| Compound | Symmetry | Functional | Result |
|---|---|---|---|
| Ca2ZnMoN4 | I-4, tetragonal | r²SCAN | density 4.15 g/cm³; energy above competing phases 61 meV/atom; cohesive energy 4.67 eV/atom |
| Li2SnGeS4 | I-42m, tetragonal | r2SCAN+rVV10 | density 3.45 g/cm³; energy above competing phases 30 meV/atom; cohesive energy 3.76 eV/atom |
| LiMnB4 | Immm, orthorhombic | r²SCAN | density 3.66 g/cm³; cohesive energy 5.13 eV/atom; states at Fermi level 0.251 per eV per atom |
| NaYSe2 | R-3m, rhombohedral | r2SCAN+rVV10 | density 4.45 g/cm³; energy above competing phases -155 meV/atom; cohesive energy 4.71 eV/atom |
| Na18PdO8 | P-31m, trigonal | r²SCAN | density 2.66 g/cm³; cohesive energy 2.86 eV/atom |
| La3Pt4 | R-3, rhombohedral | r²SCAN | density 12.17 g/cm³; energy above competing phases -4 meV/atom; cohesive energy 6.16 eV/atom; states at Fermi level 0.46 per eV per atom |
| MoCoP | P4/nmm, tetragonal | r²SCAN | density 8.47 g/cm³; energy above competing phases 83 meV/atom; cohesive energy 5.06 eV/atom; states at Fermi level 0.53 per eV per atom |
| MgHgSe2 | P-4m2 | r2SCAN+rVV10 | density 5.79 g/cm³; energy above competing phases 37 meV/atom; cohesive energy 2.82 eV/atom |